DFT results

Within PBEsol on r²SCAN geometries, vacancy-assisted tantalum migration in iridium monosilicide [Pnma] (on Ir's site, paired with a vacancy of Ir, axes b < a < c) (remark: the same calculation in r2SCAN missed its lab check; an upper bound) is found to have an activation energy of diffusion at a fixed vacancy concentration of 3.13 eV.
Within r²SCAN on HSE06 geometries, a defect pair of zirconium-site hafnium and zirconium-site titanium in monoclinic zirconium oxide (charge -2, spin 1, about C1 symmetry, nucleus: O with 2 Zr at 2.11 to 2.20 Å, 1 Hf at 2.12 Å and 1 Ti at 2.31 Å, 2.31 Å from the atom with the most spin) is found to have a quadrupole coupling eQVzz/h of ¹⁷O of -0.78 MHz and a net spin on the atom (in its Voronoi cell) of 0.024 electrons.
Within r²SCAN+rVV10, a surface Mo atom (bonded to 10 Mo, and to Br and Ti of the adsorbate; 0.1 Å above the adsorbate-free surface's top heavy atom; one of 2 alike) beside intact adsorbed TiBr4 on adsorbate-free Mo (110) facet (coverage 0.89 per nm²) (remark: partly dissociated, with a bond stretched by over 18%; at best metastable, as a reacted form is lower) is found to have a shortest bond length Mo-Mo of 2.68 Å, a longest bond length Mo-Mo of 3.20 Å, a bond length Mo-Br (to the adsorbate) of 2.74 Å and a bond length Mo-Ti (to the adsorbate) of 3.25 Å.
the short-circuited Al/PbZr0.5Ti0.5O3/Al heterostructure (tetragonal P4mm film, all layers (001)-oriented) (16 cation planes thick, ending in (Zr,Ti)O2 below and PbO above, ordered alloy, fcc Al strained to fit the film, abrupt single-domain model, polarized away from the top interface) was studied in PBEsol on r²SCAN+rVV10 geometries (remark: the same calculation in HSE06 missed its lab check), where its electron barrier (interface that the polarization points away from) equals 1.01 eV, its electron barrier (interface that the polarization points toward) equals 0.45 eV, its hole barrier (interface that the polarization points away from) equals 1.39 eV and its hole barrier (interface that the polarization points toward) equals 1.95 eV.
A defect pair of aluminum-site gallium and interstitial hydrogen in theta-aluminium oxide (charge +1, C1 symmetry) was studied in RPBE at r²SCAN's lattice, where its bond length H-O (the shortest at the defect, 100-site cell, one k-point) equals 1.096 Å and its distance H···O (to the nearest acceptor that the defect's H faces, 100-site cell, one k-point) equals 1.347 Å.
Within r2SCAN meta-GGA, Ni_Si at the coincidence-site-lattice interface between Si-terminated NiSi2(111) and O-terminated α-quartz SiO2(0001) (one antisite atom per 0.88 nm², matched at 7:4 surface cells, rotated by 19.1°, SiO2 strained by 2.4% and 2.4%) (remark: not checked against measurements; an idealized interface, with no sites tried inside the SiO2; the partner has distorted) is found to have a segregation energy from a substitutional site in bulk NiSi2 (negative if bound) (most stable site) of 0.88 eV.
Within PBEsol on r²SCAN geometries, Rh_i in amorphous Ta3N5 (charge +1, Fermi level at mid-gap, mean over cells' lowest sites) (remark: not checked against measurements; a learned potential made the glass) is found to have a solution energy (against bulk Rh) of -0.40 eV and a solution energy (against a free Rh atom) of -7.08 eV.
the aqueous reaction C2H12O4Si4 (SMILES C[Si]1(C)O[SiH2]O[SiH2]O[SiH2]O1) + H2O → Si(OH)(CH3)2(OSiH2OSiH2OSiH2OH) (undissociated molecules at 1 mol/L in pure water, no explicit solvent) was studied in PBE0-D3(BJ)/SMD//B3LYP-D4 (remark: checked against only a few measurements), where its Gibbs energy of reaction at 25 °C equals 25.8 kJ/mol.
The arsenic–vacancy pair in cubic diamond (carbon) (net spin 1 μB at charge 0 and 0 μB at charge -1) was studied in HSE06 hybrid DFT (remark: such energies were too low in their lab check), where its vertical emission energy if radiative (electron capture at charge 0) equals 3.87 eV, its vertical photoionization energy (electron release from charge -1) equals 4.04 eV, its vertical emission energy if radiative (hole capture at charge -1) equals 1.26 eV and its vertical photoionization energy (hole release from charge 0) equals 1.43 eV.
Mg4 cluster on Rh(111) (lowest heaped or upright form) was studied in DFT (PBEsol), where its shortest Mg-Mg distance within the cluster equals 3.08 Å, its shortest distance to a surface Rh atom equals 2.51 Å, its net Bader charge on the cluster equals 3.14 e, its net Hirshfeld spin moment on the cluster equals 0.0 μB and its adhesion energy against the free cluster frozen in this shape (positive if bound) equals 7.00 eV.
Within r²SCAN+rVV10, a C atom (in CHO2; bonded to H and 2 O) of the adsorbed product of the step OH* + HCOOH → O2CH* + H2O on hydroxyl-covered hexagonal La2O3(0001) bearing 10.0 OH groups per square nanometer (coverage 0.83 per nm²) (remark: one of several forms of this termination; the surface is metastable, as it has a lower form; the product may have lower forms) is found to have a bond length C-H of 1.11 Å, a shortest bond length C-O of 1.24 Å, a longest bond length C-O of 1.27 Å and a height above the adsorbate-free surface's top heavy atom of 1.1 Å.
Within rev-vdW-DF2, the reaction CH2CCHCCH* → CH2CCH* + CHC* on Al-terminated NiAl(100) is found to have a C-C distance in the transition state (breaking bond) of 2.05 Å, a magnitude of the transition state's imaginary frequency (rigid slab) of 378 cm-1, a net Bader charge on the adsorbate in the transition state of -4.01 e and a zero-point correction to the forward barrier of -0.08 eV.
SiH2I2 adsorbed on bare GaAs(110) (coverage 0.74 per nm², intact) was studied in r²SCAN+rVV10 (remark: at best metastable, as a reacted form is lower in r2SCAN+rVV10), where its deformation energy of the surface equals 0.06 eV, its deformation energy of the adsorbate equals 0.01 eV, its interaction energy of the deformed adsorbate and surface equals -0.91 eV, its nonlocal dispersion term of the adsorption energy equals -0.42 eV, its zero-point energy change on adsorption equals 0.01 eV and its highest harmonic wavenumber of the adsorbate equals 2275 cm-1.
Within rev-vdW-DF2, gaseous Yb2(C5H5)4(NH2)2 in the saturated vapor over solid Yb2(C5H5)4(NH2)2 (molecular crystal, space group I222) (remark: this method missed its lab check on differences between like compounds; melting and decomposition are ignored; this method overstates metal-organics' vapor pressures, on average over tenfold; this functional's sublimation energies depend on the pseudopotentials) is found to have a mole fraction (at the temperature where the vapor pressure is 1 Torr) of 1.
a bilayer of α-In2Se3-type In2S3 (fourfold side up) on α-In2Se3-type In2S3 (fourfold side down) in AbBcA BaCcB stacking (under a vertical pressure of 8 GPa, sites lettered from the bottom, anions in capitals) was studied in rev-vdW-DF2 with spin-orbit coupling (remark: not checked against measurements; a layer's own planes slip at some shifts, so it may keep its form only by symmetry), where its valence band maximum relative to the vacuum above (at 0.41 of the way from Γ to K) equals -5.025 eV, its share of the valence band maximum on layer 1 from the bottom equals 49 %, its share of the valence band maximum on layer 2 from the bottom equals 51 %, its conduction band minimum relative to the vacuum above (at Γ) equals -4.644 eV, its share of the conduction band minimum on layer 1 from the bottom equals 51 % and its share of the conduction band minimum on layer 2 from the bottom equals 49 %.
The reaction Si-O + H2 → Si-H + H-O of one molecule with one Si-O bond in La2Si2O7 in non-crystalline form (at one 1.64 Å bond picked for a low product, with the attacked Si bonded to 4 O, and the leaving O to 1 Si and 2 La at angles of 96° and 108° to the bond) was studied in transition-state theory on r²SCAN+rVV10 (remark: not checked against measurements; a learned potential made the glass; other bonds change too; the highest of 3 saddles; includes the molecule's move from another atom, where it may react more easily; a higher saddle may lie on the way; no tunnelling or back reaction), where its log10 of the prefactor in s⁻¹ (including the zero-point term, 25 °C) equals 13.5, its log10 of the prefactor in s⁻¹ (including the zero-point term, 400 °C) equals 13.0 and its log10 of the prefactor in s⁻¹ (including the zero-point term, 900 °C) equals 12.7.
Within RPBE//r²SCAN+rVV10, the etch step *NH2 + *NH → *N + NH3(g) (NH3 forming from NH2 and a neighbouring NH; once the site has reacted with 3 HF) on clean ZrN(100) (1.36 nm² cell) (remark: not checked against measurements; a better way to the gas may need less; a higher saddle may lie on the way; its electronic state is in doubt; the initial surface may have a lower form; the saddle covers only a later part of the step) is found to have an overall barrier (largest rise from any state to a later one, desorption included) of 0.95 eV.
Within rev-vdW-DF2 on r²SCAN+rVV10 geometries, the reaction Al-O + HBr → Al-Br + H-O of one molecule with one Al-O bond in Al2SiO5 in non-crystalline form (at the bond with the lowest transition state found) (remark: barely checked against measurements; a learned potential made the glass; probably about 0.2 eV too low, to judge by coupled cluster on molecules; the search is unsure in glasses with a metal; the molecule may have easier ways to react) is found to have an activation barrier (from the molecule's lowest state beside the bond) of 0.42 eV.
Within DFT (PBEsol), the band of the symmetric Ru-Si stretch of SiH bonded to three Ru (one mode per cell) at the reacting site before the step SiH3* → SiH2* + H* (earlier: SiH4 dissociates at its bond to H) on bare (0001)-oriented Ru (1.0 nm² cell) (remark: other bonds also changed, which the equation doesn't show) is found to have a mean length of the stretching bonds of 2.353 Å.
Within PBEsol on HSE06 geometries, Si on Al's site next to Zr on Al's site in wurtzite AlN [P63mc] (charge 0, spin 1, about C1 symmetry, nucleus: N with 1 Si at 1.71 Å, 2 Al at 1.86 to 1.92 Å and 1 Zr at 2.18 Å, 2.18 Å from the atom with the most spin) (remark: the sign means little, as η is near 1) is found to have a quadrupole coupling eQVzz/h of ¹⁴N of -0.99 MHz.
Within LAK on r²SCAN geometries, an O atom (bonded to 4 In; 3.82 Å from the defect) at interstitial H (charge +1; as a hydroxyl; nearest metals Zn at 2.4 Å, In at 2.6 Å, In at 2.7 Å, In at 2.7 Å and Zn at 3.0 Å) in amorphous In-Zn oxide (In:Zn = 2:1) (remark: such values missed their lab check; a learned potential made the glass; includes a lasting rearrangement of the glass; the sign means little, as η is near 1) is found to have a quadrupole coupling C_Q of ¹⁷O of -1.33 MHz.
An O atom (bonded to 4 In; 3.95 Å from the defect) at interstitial H (charge +1; as a hydroxyl; nearest metals In at 2.4 Å, In at 2.7 Å, In at 2.8 Å, In at 2.9 Å and In at 3.7 Å) in amorphous In2O3 was studied in r2SCAN meta-GGA (remark: such values missed their lab check; a learned potential made the glass), where its quadrupole coupling C_Q of ¹⁷O equals 2.80 MHz and its field-gradient asymmetry η equals 0.67.
Niobium-site magnesium in niobium disilicide [P6222] was studied in PBEsol on r²SCAN geometries (remark: not checked against measurements), where its solution energy (against bulk Mg and bulk Nb) equals 2.86 eV.
the decomposition of MoO2I2* into MoO2I* and I* over the Mo/Si-terminated (110) facet of MoSi2 in its tetragonal phase was studied in rev-vdW-DF2 (remark: this method puts whole depositions too far uphill), where its reaction energy (each species adsorbed separately) equals 0.11 eV.